{"compound": "TlAgMg24Cd6O32", "space_group": "Cm", "system": "(100) surface", "method": "DFT-r2SCAN", "surface energy σ [J m⁻²]": 1.20}